First-principles data

compound, theory, shortest interatomic distance across the interface [Å], interfacial dipole energy [eV]
cubic Pd3Sn(111)/hexagonal MoS2(0001), r2SCAN+rVV10, 2.54, -0.03
tetragonal Ba2Nb5O9(001)/rhombohedral BaTiO3(11-20), r2SCAN+rVV10, 2.03, -0.67
body-centered tetragonal In(101)/orthorhombic LaInO3(110), r2SCAN+rVV10, 2.18, 1.03
orthorhombic Ni3B(011)/ferroelectric orthorhombic ZrO2(100), r2SCAN+rVV10, 1.90, 0.25